Simulation summary

| Compound | Symmetry | System | Functional | Remark | Result |
|---|---|---|---|---|---|
| beta-Ga2O3 | C2/m | As on Ga's site, octahedral Ga site, neutral, 1e20 defects/cm³, averaged over directions | HSE06 (partly with r2SCAN force constants) + T-matrix and Boltzmann transport | the same calculation in r2SCAN missed its lab check | phononic thermal conductivity kph at 200 K 22.9 W/m-K; phononic thermal conductivity kph at 400 K 10.7 W/m-K; phononic thermal conductivity kph at 600 K 7.16 W/m-K |
| beta-trisilicon tetranitride | - | complex of a substitutional C impurity at the N site and a substitutional P impurity at the Si site (C_{N}–P_{Si}), charge +1, spin 1/2, on the N site with 3 Si at a mean 1.73 Å, about Cs symmetry, nucleus: N with 3 Si at 1.73 Å, 2.88 Å from the atom with the most spin, mean of 2 alike | DD-PBE0 on HSE06 geometries | - | isotropic part of the nitrogen-14 hyperfine tensor 1.28 MHz; ¹⁴N anisotropic hyperfine constant b (A∥ = a + 2b) 0.80 MHz; e²Qq/h (¹⁴N) -2.27 MHz; net spin within the atom's Voronoi cell 0.011 electrons |
| an isolated pair of neutral Nb and I atoms | - | lowest electronic state found, relative to the separate atoms | scalar-relativistic ωB97M-V | not checked against measurements | energy relative to the separated atoms at R = 0.35 Å 8440.9 eV; energy relative to the separated atoms at R = 0.4 Å 5795.5 eV; energy relative to the separated atoms at R = 0.45 Å 4164.0 eV; energy relative to the separated atoms at R = 0.5 Å 3099.7 eV; energy relative to the separated atoms at R = 0.6 Å 1789.3 eV; energy relative to the separated atoms at R = 0.7 Å 1041.4 eV |
| Mo (molybdenum) | #229 | C–vacancy complex, C coordinated by 5 Mo, vacancy formation energy included, C referenced to diamond | PBEsol on rescaled r2SCAN geometries | not checked against measurements | dissolution energy neglecting zero-point vibrations 2.66 eV |
| the gas-phase ion-pair formation e⁻ + As(vinyl)3 → As(vinyl)2⁺ + C2H3⁻ + e⁻ | - | - | ωB97M-V//ωB97X-D3(BJ) | not checked against measurements | 0 K thermochemical limit for the reaction 9.50 eV |
| non-crystalline In–Ga–Zn oxide with [In]:[Ga]:[Zn] = 1:1:2 | - | O atom (bonded to 2 Ga and 1 Zn; 3.39 Å from the defect) at an O vacancy (charge +2; the missing O was bonded to 1 In, 1 Ga and 2 Zn; nearest metals Zn at 2.4 Å, In at 2.5 Å, Zn at 2.7 Å, Zn at 2.9 Å and Ga at 3.0 Å) | r2SCAN | not checked against measurements; a learned potential made the glass; includes a lasting rearrangement of the glass; without the cell's charged background, about 0.2 eV higher per unit of positive charge; with the core hole its sign may differ | ΔEB(O 1s, initial state) with respect to the pristine-film O average 0.35 eV; initial-state chemical shift of the O 1s XPS binding energy from the same atom's defect-free value 0.12 eV |
| 180° domain wall on the (10-10) plane in wurtzite ZnS | - | zigzag domain wall with the IDB* atomic structure | r2SCAN+rVV10 | - | mean bond length dav of Zn away from the domain wall 2.326 Å; average length of the bonds formed by Zn at the domain boundary 2.323 Å; mean bond length lav of Zn at the top of the barrier to domain-wall motion 2.306 Å |
| a-InGaZnO4 cooled at a rate of 3 × 10¹² K/s | - | O atom (bonded to 1 In, 1 Ga and 2 Zn at 1.88 to 2.27 Å), defect-free quenched configuration #8 | r2SCAN with semicore states | such values missed their lab check; a learned potential made the glass; the sign means little, as η is near 1 | ¹⁷O QCC (C_Q) -3.78 MHz |
| (Hf, C)-codoped rock-salt AlN with 4.17% of the cations replaced by Hf and 4.17% of the anions by C | - | zero pressure, one Al46Hf2C2N46 SQS | r2SCAN+rVV10 | - | mean qB(Al) 2.54 e; mean qB(Hf) 2.34 e; mean qB(N) -2.51 e; mean qB(C) -2.93 e |
| amorphous In-Ga-Zn oxide (In:Ga:Zn = 3:2:1) | - | H atom (neighbours Zn at 1.74 Å (which has 3 O), Ga at 1.76 Å (4 O); nearest O at 2.54 and 2.63 Å) at an O vacancy holding one H (charge 0; as H on metal; the missing O was bonded to 1 In, 1 Ga and 1 Zn; nearest metals Ga at 1.9 Å, In at 2.0 Å, Zn at 2.3 Å, In at 2.8 Å and Ga at 3.0 Å) | r2SCAN | not checked against measurements; a learned potential made the glass; it may ionize in a larger cell; this form is never the stable one in HSE06 | isotropic ¹H HFCC 47.4 MHz; ¹H hyperfine coupling tensor principal component (smallest in magnitude) 42.2 MHz; ¹H HFCC (intermediate-magnitude principal component) 43.3 MHz; principal hyperfine parameter Aii of ¹H (largest in magnitude) 56.6 MHz |
| H2O adsorbate on a Mo/Si-terminated (110) slab of tetragonal MoSi2 | - | - | RPBE//rev-vdW-DF2 | the same calculation in rev-vdW-DF2 missed its lab check | adsorption energy, with more negative values meaning stronger binding -0.31 eV |
| cyclo[CCCH2CH2CCHCH2CH]_ad + O_ad → cyclo[CCCH2CH2CCCH2CH]_ad + OH_ad on the (111) surface of Ir | - | - | harmonic transition-state theory on rev-vdW-DF2 | this method missed its lab check on barriers | base-10 logarithm of the per-site forward rate constant in s⁻¹ at 200 °C and unit coverages -0.1; base-10 logarithm of the per-site forward rate constant in s⁻¹ at 300 °C and unit coverages 2.3; base-10 logarithm of the per-site forward rate constant in s⁻¹ at 400 °C and unit coverages 4.0; log₁₀(k_−1/s⁻¹), reverse step, per site with θ = 1 for each reacting adsorbate, T = 300 °C 3.6 |
| H-transfer step from adsorbed RuH2(PF3) to the Ru(0001) surface, RuH2(PF3)* → RuH(PF3)* + H* | - | - | harmonic transition-state theory on optB88-vdW//rev-vdW-DF2 | the same calculation in rev-vdW-DF2 missed its lab check on barriers; a bond is so stretched that an adsorbate may be little more than its pieces; a ligand is bound by another atom than usual; the barrier may be too low, as DFT didn't follow the whole path | log₁₀(k_−1/s⁻¹), reverse step, per site with θ = 1 for each reacting adsorbate, T = 300 °C 8.1 |
| isolated He⁰–Be⁰ atom pair | - | lowest state found, φ defined by V(r) = (Z_1Z_2e²/4πε_0r)φ(r) | scalar-relativistic r2SCAN | not checked against measurements | Coulomb screening factor for atoms 0.25 Å apart 0.393; Coulomb screening factor for atoms 0.3 Å apart 0.343; Coulomb screening factor for atoms 0.35 Å apart 0.296; Coulomb screening factor for atoms 0.4 Å apart 0.254; Coulomb screening factor for atoms 0.45 Å apart 0.217; Coulomb screening factor for atoms 0.5 Å apart 0.183 |
| NbRh | #51 | crystal structure from r²SCAN, cell edges b, c, a in order of increasing length | PBEsol + Boltzmann transport with a constant relaxation time | the same calculation in r2SCAN missed its lab check on Hall coefficients for a constant mean free path | weak-field ordinary Hall coefficient at 295 K with the magnetic field along the a axis 0.946 ×10⁻¹⁰ m³/C; ordinary low-field Hall coefficient RH for B ∥ b at 295 K (negative for electrons) 2.02 ×10⁻¹⁰ m³/C; ordinary weak-field Hall coefficient at 295 K with the field along the c axis (negative for electron-like carriers) 1.32 ×10⁻¹⁰ m³/C; ordinary RH at 295 K (low-field limit, directional average, negative if electron-like) 1.43 ×10⁻¹⁰ m³/C |
| a free-standing (11-20) film of 10 cation layers cut from wurtzite (P63mc) GaN | - | at +2% biaxial strain, bare | r2SCAN+rVV10 | not checked against measurements | average net cation charge from Bader analysis in cation layer 1 from the surface, mean of both surfaces 1.52 e; average net cation charge from Bader analysis in cation layer 2 from the surface, mean of both surfaces 1.62 e; average net cation charge from Bader analysis in cation layer 3 from the surface, mean of both surfaces 1.60 e; average net cation charge from Bader analysis in cation layer 4 from the surface, mean of both surfaces 1.61 e; average net cation charge from Bader analysis in cation layer 5 from the surface, mean of both surfaces 1.61 e |
| Al3Sc (scandium trialuminide) | #221 | free-standing [111] NW (diameter 0.78 nm), periodic Al15Sc5 cell of 20 atoms, current parallel to the wire, at 300 K | RPBE on rescaled r2SCAN geometries | not checked against measurements; run without spin, though it may be magnetic | ballistic quantum conductance at ΔEF = -0.2 eV 2.29 G₀; ballistic quantum conductance at ΔEF = -0.1 eV 1.59 G₀; ballistic quantum conductance at ΔEF = +0.1 eV 1.88 G₀; ballistic quantum conductance at ΔEF = +0.2 eV 1.56 G₀ |
| anatase TiO2 supercell of 8 formula units with 2 Ti replaced by In and 1 O vacancy | - | lowest-energy config. found, stress σ = 0, s.g. P1 | r2SCAN+rVV10 | not checked against measurements; the anatase cell is probably only metastable; the anatase cell is partly reconstructed | mean distance between titanium and its coordinating neighbours 1.904 Å; minimum first-shell bond length R_min of Ti 1.696 Å; effective CN of Ti atoms 4.8; greatest distance of any Ti atom from its ideal site 0.68 Å; mean distance between indium and its coordinating neighbours 2.154 Å; minimum first-shell bond length R_min of In 2.053 Å |
| Si(110) with a monolayer of H (one on each outermost Si atom) | - | etch step (*Si)(*SiH)2SiH + HF(g) + H2O(g) → (*Si)(*SiH)2SiF + H2(g) + H2O(g) (HF replacing H, with H2O as the proton's relay), computational cell spanning 1.25 nm² in the surface plane | rev-vdW-DF2//r2SCAN+rVV10 | r2SCAN+rVV10 missed its lab check on barriers | ΔE‡ relative to the adsorbed reactants 1.15 eV; transition-state energy relative to the separated reactants 0.50 eV; reverse barrier from the adsorbed products 1.76 eV |
| GaSb (gallium(III) antimonide) | - | substitutional Cl impurity at the Sb site (Cl_{Sb}), μi = μi(pure element) for every species | HSE06 | an unsure finite-size correction; not checked against measurements | E_form (EF at midgap) 0.98 eV; preferred defect charge q with the electron chemical potential at mid-gap 2 e; energy of formation for net charge +2 with the electron chemical potential at the VBM 0.10 eV; energy of formation for net charge 0 with the electron chemical potential at the VBM 1.11 eV; energy of formation for net charge -1 with the electron chemical potential at the VBM 1.84 eV; energy of formation for net charge -2 with the electron chemical potential at the VBM 2.72 eV |
| gas-phase reaction Te(OH)2 → Te(OH) + OH | - | - | ωB97M-V//PBE0-D3(BJ) | not checked against measurements | reaction enthalpy for bond cleavage at 298 K 281.6 kJ/mol; reaction free energy at 298 K and 1 bar 237 kJ/mol; reaction free energy at 500 K and 1 bar 207 kJ/mol; reaction free energy at 700 K and 1 bar 177 kJ/mol |
| (101) surface of α-cristobalite SiO2 with a single-silanol density of 4.9 nm⁻² | - | N atom (in C8H21HfN2O2; bonded to 2 C and Hf; one of 2 alike) of the adsorbed product of the step O-Hf(NEtMe)3* + glycol → O-Hf(NEtMe)2(OCH2CH2OH)* + HNEtMe (earlier: Hf(NEtMe)4 binds at O-H and loses NEtMe as HNEtMe), adsorbed at an areal density of 0.61/nm² | r2SCAN ΔSCF on r2SCAN+rVV10 geometries | not checked against measurements; the product may have lower forms | ΔBE(N 1s) relative to N bonded to 2 C and 1 Hf in Hf(NEtMe)4(g) 0.24 eV; N 1s core-level shift in the initial-state approximation, referenced to N bonded to 2 C and one Hf in the free Hf(NEtMe)4 molecule 0.70 eV; screening contribution to the N 1s binding energy shift with respect to N bound to 2 C and Hf in gaseous TEMAH -0.46 eV |
| 3C-SiC (F-43m) with Al on 6.25% of the Si sites (3.0×10²¹ cm⁻³) | - | periodic array of neutral dopants, at the undoped r2SCAN lattice, no spin-orbit coupling | LAK on r2SCAN geometries | not checked against measurements | Fermi energy below the valence band edge for jellium doping of the pure host to the same hole density 0.265 eV |
| Ni5Ga3Sn2 | #63 | r²SCAN meta-GGA geometry, axes labelled b, c, a from longest to shortest | LAK | - | product of bulk resistivity and electron mean free path for current along a, with constant mean free path 9.16 ×10⁻¹⁶ Ω m²; b-axis ρ₀λ figure of merit in the constant-mean-free-path approximation 15.8 ×10⁻¹⁶ Ω m²; ρ₀λ product along c (constant mean free path approximation) 19.2 ×10⁻¹⁶ Ω m²; resistivity × mean free path (constant MFP, based on direction-averaged conductivity) 13.4 ×10⁻¹⁶ Ω m² |
| isolated Be⁰–S⁰ atom pair | - | collision: head-on, energy: CM frame, electronic state: lowest found | scalar-relativistic Hartree-Fock | not checked against measurements | r_min(E = 1 eV) 1.397 Å; r_min(E = 3 eV) 1.318 Å; r_min(E = 10 eV) 1.161 Å; r_min(E = 30 eV) 0.939 Å; r_min(E = 100 eV) 0.638 Å; r_min(E = 300 eV) 0.4343 Å |
| antipolar Pbca Hf0.5Zr0.5O2 (100) slab in vacuum (6 cation layers) | - | indices based on a 10.0 × 5.2 × 5.1 Å unit cell, layered Hf/Zr ordering, 2 adsorbed H2O per face, 27 Å² surface cell | r2SCAN+rVV10 | not checked against measurements; sensitive to the arrangement of H | abs(E_vac(top face) − E_vac(bottom face)) 0.00 eV; ionization energy shift with respect to the bare film (referenced to the bulk band edge, average of both faces) -0.50 eV |
| gaseous GeBr2I2⁺ | - | doublet, cation of: dibromodiiodogermane | ωB97X-D3(BJ) | - | Ge–Br distance (center to ligand) 2.221 Å; Ge–I distance (center to ligand) 2.510 Å; angle between two Ge–Br bonds 117 °; Br–Ge–I valence angle 114 °; angle between two Ge–I bonds 79 ° |
| CoSi2 | Fm-3m | B on Co's site | LAK + defect scattering theory | not checked against measurements | residual resistivity per atomic percent in the dilute limit 8.63 μΩ cm per at.% |
| Ti(N(CH3)2) on the Si/Ti-terminated Ti5Si3(0001) surface | - | - | rev-vdW-DF2 | the program warned about an electronic state | longest C-N bond length in the adsorbate 1.48 Å; C-H bond length of the adsorbed species 1.20 Å |
| As on the Si sublattice at the Σ5 (310)[001] symmetric tilt GB of NiSi2 with the fluorite structure | - | solute coverage of one atom per 0.92 nm² | RPBE | not checked against measurements | solute binding energy at the most stable site relative to a substitutional site in bulk NiSi2, negative if bound -0.49 eV |
| Si-O bond breaking (Ti silicate cluster: Si(OH)3-OTi(OH)3, etchant: H3PO4, solvent: water) | - | 3 additional explicit H₂O, etchant at 1 mol L⁻¹, associative reaction path | ωB97M-V/C-PCM//B3LYP-D4 | this method missed its lab check; a lower path may exist; the metal has fewer neighbors than in many solids, so may react far more easily than its film; the metal may hold too few waters; forms with a further bridge, which can be much lower, were left out | Gibbs free energy of activation ΔG‡ at 25 °C for the greatest climb from the reactants or any previously reached minimum 78.4 kJ/mol; log10 of the Eyring rate constant per bond (s⁻¹) at 25 °C and 1 M etchant -0.9 |
| amorphous ZrSiO4 | - | reaction Zr-O + H2O → Zr-OH + H-O of one molecule with one Zr-O bond, at one 2.23 Å bond picked as typical, with the attacked Zr bonded to 7 O, and the leaving O to 4 Zr at angles of 97°, 109° and 140° to the bond | r2SCAN+rVV10 | barely checked against measurements; a learned potential made the glass; other bonds change too; probably about 0.2 eV too low, to judge by coupled cluster on molecules; the search is unsure in glasses with a metal; the attacked bond doesn't fully break | energy of the transition state with respect to the separated reactants (free molecule and glass) 0.99 eV |